Simulation summary

Crystal & Space group & Method & Mean distance from the Ga site to its 3 nearest neighbours [Å] \\
\hline
GaAlN2 & C2/m & rev-vdW-DF2 & 1.850 \\